Calculated properties

r2SCAN gives SrGa5 (I4/mmm, No. 139) an ε1 at 633 nm of -1.5 and an imaginary permittivity ε″ at 633 nm of 26. r2SCAN predicts that VNiRuGe (I-4m2, No. 119) has an ε1 at 633 nm of 12 and an imaginary permittivity ε″ at 633 nm of 30. r2SCAN gives Ca2Cu4Al5 (Fmmm, No. 69) an ε1 at 633 nm of -6.8 and an imaginary permittivity ε″ at 633 nm of 20. r2SCAN gives CePd2Al2 (P4/nmm, No. 129) an ε1 at 633 nm of -10 and an imaginary permittivity ε″ at 633 nm of 14. r2SCAN predicts that SrPtAs (I41md, No. 109) has an ε1 at 633 nm of -0.20 and an imaginary permittivity ε″ at 633 nm of 15. r2SCAN gives ScMnAl5 (P4/mmm, No. 123) an ε1 at 633 nm of -1.1 and an imaginary permittivity ε″ at 633 nm of 20. r2SCAN gives Ta2NiZn3 (P63/mmc, No. 194) an ε1 at 633 nm of -1.8 and an imaginary permittivity ε″ at 633 nm of 19. r2SCAN predicts that SrAgGa2Al (I-4m2, No. 119) has an ε1 at 633 nm of 6.6 and an imaginary permittivity ε″ at 633 nm of 18. r2SCAN predicts that BaLaZn10 (Pmmm, No. 47) has an ε1 at 633 nm of -2.3 and an imaginary permittivity ε″ at 633 nm of 31. r2SCAN predicts that TaCuAu4 (P4/mmm, No. 123) has an ε1 at 633 nm of -13 and an imaginary permittivity ε″ at 633 nm of 15. r2SCAN predicts that Y12Cu6Sn (Im-3, No. 204) has an ε1 at 633 nm of 0.84 and an imaginary permittivity ε″ at 633 nm of 17. r2SCAN predicts that Cr3Fe2Si2 (R3m, No. 160) has an ε1 at 633 nm of 15 and an imaginary permittivity ε″ at 633 nm of 32.